First-principles data

| compound | functional | remark | energy penalty for substitutional occupancy by Zn relative to its most stable state there [eV] | energy of the Zn_Rh–v_Rh pair above the most favourable Zn configuration there [eV] |
|---|---|---|---|---|
| diffusion of zinc along the Σ3 (111)[1-10] symmetrical tilt grain boundary in face-centered cubic rhodium | GGA-PBEsol | the same calculation in r2SCAN missed its lab check | 0.00 | 1.80 |